Simulation summary

compound	space group	method	theoretical bandgap [eV]
CaIrAl2	Cmcm	r2SCAN	0.00